First-principles data

[r²SCAN+rVV10] Er2 Hf1 Rb2 Te6 (space group No. 12): Hf–Te nearest-neighbor distance = 2.91 Å, Er–Te nearest-neighbor distance = 3.04 Å, Rb–Te nearest-neighbor distance = 3.59 Å
[r2SCAN] Sr2YPdO6 (space group Fm-3m): Pd–O nearest-neighbor distance = 1.94 Å, Y–O nearest-neighbor distance = 2.16 Å, Sr–O nearest-neighbor distance = 2.91 Å
[r2SCAN] Fe1 Y4 Zn1 (space group No. 15): Y–Fe nearest-neighbor distance = 2.78 Å, Y–Zn nearest-neighbor distance = 3.04 Å
[r2SCAN] Ce1 O6 Pb1 Ra2 (space group No. 148): Pb–O nearest-neighbor distance = 2.18 Å, Ce–O nearest-neighbor distance = 2.23 Å, Ra–O nearest-neighbor distance = 2.96 Å
[r2SCAN] Pd2 Sn1 Sr2 (space group No. 15): Pd–Sn nearest-neighbor distance = 2.74 Å, Sr–Pd nearest-neighbor distance = 3.18 Å
[r²SCAN+rVV10] C₁₇H₁₃N (space group No. 15): C–H nearest-neighbor distance = 1.08 Å, C–N nearest-neighbor distance = 1.33 Å, shortest C–C distance = 1.39 Å
[r2SCAN] Au4 Mg1 Zn3 (space group No. 123): Au–Zn nearest-neighbor distance = 2.72 Å, Mg–Au nearest-neighbor distance = 2.78 Å
[r2SCAN] CaMnIn5 (space group P4/mmm): Mn–In nearest-neighbor distance = 2.83 Å, shortest In–In distance = 3.09 Å, Ca–In nearest-neighbor distance = 3.27 Å
[r2SCAN] copper sulfate (CuSO₄) (space group No. 15): S–O nearest-neighbor distance = 1.48 Å, Cu–O nearest-neighbor distance = 1.93 Å
[r²SCAN+rVV10] Al1 Ca1 Rb1 S3 (space group No. 63): Al–S nearest-neighbor distance = 2.20 Å, Ca–S nearest-neighbor distance = 2.79 Å, Rb–S nearest-neighbor distance = 3.39 Å
[r²SCAN+rVV10] K1 Se1 Te1 Y1 (space group No. 160): Y–Se nearest-neighbor distance = 2.91 Å, Y–Te nearest-neighbor distance = 3.07 Å, K–Se nearest-neighbor distance = 3.31 Å
[r2SCAN] MgCoRhGe (space group F-43m): Co–Ge nearest-neighbor distance = 2.58 Å, Mg–Co nearest-neighbor distance = 2.58 Å, Mg–Rh nearest-neighbor distance = 2.58 Å
[r2SCAN] CsTlGeF6 (space group P312): Ge–F nearest-neighbor distance = 1.81 Å, Tl–F nearest-neighbor distance = 2.73 Å, Cs–F nearest-neighbor distance = 3.05 Å
[r2SCAN] Al1 Cr1 Mg14 (space group No. 38): Mg–Al nearest-neighbor distance = 3.04 Å, Mg–Cr nearest-neighbor distance = 3.04 Å, shortest Mg–Mg distance = 3.07 Å
[r2SCAN] Rb2CeAc2O6 (space group C2/m): Ce–O nearest-neighbor distance = 2.23 Å, Ac–O nearest-neighbor distance = 2.48 Å, Rb–O nearest-neighbor distance = 2.96 Å
[r2SCAN] As4 Mo1 Ti3 (space group No. 164): Ti–As nearest-neighbor distance = 2.58 Å, Mo–As nearest-neighbor distance = 2.60 Å